Calculated properties

Q: What does hybrid DFT (HSE06) give for a chlorine substitutional on sulfur (site 3 of 4) in orthorhombic VW2NbS8 (space group Pmm2, No. 25) (1 in 16) (remark: doubtful)?
A: The net spin moment of the cell is 3.014 μB and the largest spin moment on one atom is 1.269 μB.

Task: estimate the DFT-LDA result for a cadmium substitutional on iron in tetragonal Sr3Fe2O5Br2 (space group I4/mmm, No. 139) (1 in 4) (remark: not the ground state).
Answer: net spin moment of the cell 12.7 μB and largest spin moment on one atom 3.594 μB

Task: estimate the PBE+D3(BJ) result for the neutral molybdenum vacancy (next to 6 S) in trigonal MoSTe (space group P-3m1, No. 164) (36-atom cell) (remark: doubtful).
Answer: net spin moment of the cell 0.445 μB and largest spin moment on one atom 0.037 μB

Task: estimate the mBJ result for Au substituting for Zn in Mg3ZnO4 (space group C2/m) (1 in 4).
Answer: net spin moment of the cell 1 μB and largest spin moment on one atom 0.519 μB

Q: What does PBE0 give for a carbon substitutional on phosphorus in rhombohedral BP (boron monophosphide) (space group R3m, No. 160) (1 in 25)?
A: The net spin moment of the cell is 1 μB and the largest spin moment on one atom is 0.038 μB.

Q: What does hybrid DFT (HSE06) give for a copper substitutional on zinc in monoclinic ZnN2H4Se (space group P2_1, No. 4) (1 in 4) (remark: doubtful)?
A: The net spin moment of the cell is 0.012 μB and the largest spin moment on one atom is 0.005 μB.

Task: estimate the DFT (PBE) result for a nitrogen substitutional on oxygen (next to 1 Ti) in tetragonal TiV2MoO10 (space group P4, No. 75) (1 in 20).
Answer: net spin moment of the cell 0.999 μB and largest spin moment on one atom 0.585 μB

Q: What does optB88-vdW give for a nitrogen substitutional on oxygen (site 5 of 5) in tetragonal Ba4Zr2HfTiO12 (space group I4mm, No. 107) (4.17% N)?
A: The net spin moment of the cell is 1 μB and the largest spin moment on one atom is 0.736 μB.

Q: What does DFT (PBE) give for the neutral indium vacancy in monoclinic HgAlInS2Se2 (space group C2, No. 5) (35-atom cell)?
A: The net spin moment of the cell is 1 μB and the largest spin moment on one atom is 0.259 μB.

Q: What does r²SCAN+rVV10 give for Cl substituting for Se (site 2 of 3) in W2SSe3 (space group C2/m) (16.7% Cl) (remark: doubtful)?
A: The net spin moment of the cell is 0.143 μB and the largest spin moment on one atom is 0.069 μB.

Q: What does PBEsol+D3 give for a silicon substitutional on gallium (site 3 of 4) in trigonal ordered GaSe0.75S0.25 (space group P3m1, No. 156) (25% Si) (remark: doubtful)?
A: The net spin moment of the cell is 0.106 μB and the largest spin moment on one atom is 0.052 μB.

Q: What does WC give for an indium substitutional on lead in cotunnite-type plumbous fluoride (12.5% In)?
A: The net spin moment of the cell is 1 μB and the largest spin moment on one atom is 0.528 μB.

Q: What does DFT-LDA give for neutral interstitial thallium in tetragonal TlI (thallium monoiodide) (space group I4/mmm, No. 139) (under +1% of biaxial strain in the (001) plane, 32-atom cell) (remark: doubtful)?
A: The net spin moment of the cell is 0.000 μB and the largest spin moment on one atom is 0.000 μB.

Q: What does DFT (PBEsol) give for the neutral hafnium vacancy in rhombohedral HfSiC2 (space group R3m, No. 160) (28-atom cell)?
A: The net spin moment of the cell is 2 μB and the largest spin moment on one atom is 0.397 μB.

Q: What does DFT (PBEsol) give for the neutral aluminum vacancy (4-fold site) in triclinic GaAlO3 (space group P1, No. 1) (30-atom cell)?
A: The net spin moment of the cell is 2.999 μB and the largest spin moment on one atom is 0.547 μB.

Task: estimate the DFT (PBE) result for Hg substituting for Al in zinc-blende AlP (space group F-43m) (1 in 27) (remark: doubtful).
Answer: net spin moment of the cell 0.239 μB and largest spin moment on one atom 0.018 μB